MgO (space group Fm-3m), N on O's site, charge +2, spin 1/2, about C2v symmetry, nucleus: O with 6 Mg at 2.10 to 2.16 Å, 2.72 Å from the atom with the most spin, mean of 4 alike; r2SCAN on HSE06 geometries (remark: this charge is never the stable one; in a test radical the isotropic part was over 25% off the all-electron value); ¹⁷O isotropic hyperfine coupling constant: -4.54 MHz; anisotropic ¹⁷O hyperfine coupling constant b (A∥ = a + 2b): -5.06 MHz
underdense amorphous InGaZnO4 of density 4.75 g/cm³, O atom (bonded to 2 In and 1 Ga at 1.82 to 2.15 Å), quenched structure 2, no defects; DFT-r2SCAN (remark: such values missed their lab check; a learned potential made the glass); ¹⁷O NMR quadrupolar coupling parameter C_Q: 4.86 MHz; quadrupole asymmetry parameter η: 0.33
gaseous InBr3(NCMe)⁺, doublet, cation of: (acetonitrile)tribromoindium; ωB97X-D3(BJ); Hirshfeld atomic charge of In: 0.62 e; algebraically smallest Hirshfeld charge of an individual bromine atom: -0.09 e; most positive Hirshfeld charge on a single Br atom: 0.06 e; Hirshfeld charge on the acetonitrile ligand: 0.36 e; In Hirshfeld spin population: 0.01; lowest Hirshfeld spin population (Nα − Nβ) on one Br atom: 0.00
the gas-phase dissociation TiF2 → TiF + F; ωB97M-V//ωB97X-D3(BJ) (remark: not checked against measurements); D_0: 6.39 eV